Calculated properties

HSE06 hybrid DFT run on CsIrS₂ (cesium iridium sulfide) (P6₃/mmc) finished: mean atomic volume = 22.1 Å³/atom